Calculated properties

| compound | space group | case | theory | remark | result |
|---|---|---|---|---|---|
| MnRhAl2 | I4/mmm, no. 139 | - | r2SCAN | - | density 6.45 g/cm³; energy above competing phases 52 meV/atom; cohesive energy 4.66 eV/atom; states at Fermi level 0.38 per eV per atom |
| Bi2ScO4I | P4/mmm | - | r²SCAN+rVV10 | - | density 7.88 g/cm³; energy above competing phases 46 meV/atom; cohesive energy 4.81 eV/atom |
| RbIn3Mo12Se5S7 | Pm, no. 6 | - | HSE06 | - | calculated least direct gap 0.08 eV |
| Lu2SCl4 | Pnna, no. 52 | - | r²SCAN+U ΔSCF, scaled to measurement | - | estimated energy of Ce³⁺'s lowest 4f-5d absorption 3.37 eV |
| YZr2O5Cl | P21/c, no. 14 | - | r²SCAN+rVV10 | - | bulk modulus 87 GPa |
| B-ditantalum pentoxide | C2/c, no. 15 | - | PBEsol, with faces that a learned potential relaxed and DFT didn't | - | formation energy of a 5 nm particle, from slabs that a learned potential relaxed and DFT didn't -2.764 eV per atom |
| Ca8GaGe3 | Pm-3m | - | PBEsol | the magnetic order is undecided | largest atomic moment 0.22 μB; magnetisation 0.03 T; size of the spin polarisation at Fermi level 84 % |
| RaGe3 | R-3m, no. 166 | - | r²SCAN+rVV10 | - | formation energy -0.33 eV/atom |
| BeAl2SiAs4(102) | I-42m, no. 121 | slab: large | the study of adsorption in HSE06+D4 (starting from r²SCAN's structures) | - | adsorption energy of H by HSE06+D4 -0.25 eV |
| AgMgCdAlS4 | I-4, no. 82 | palladium substitutional on silver | r²SCAN+rVV10, against HSE06's band edges | - | defect's donor level, below the conduction-band bottom 2.10 eV; defect's acceptor level, above the valence-band top 1.94 eV; defect's deepest level, from the nearer band edge 0.99 eV; peak energy of the acceptor's emission 1.45 eV; defect's classical barrier to capture 1.06 eV |
| Ba19Se21(100) | C2/m, no. 12 | - | the study of adsorption in HSE06 (starting from r²SCAN+rVV10's structures) | - | adsorption energy of H by HSE06 0.42 eV |
| Li3Cu2Al5S10 | I-42d, no. 122 | - | r2SCAN | - | depth of the self-trapped hole's level 0.27 eV; hole self-trapping energy 0.10 eV |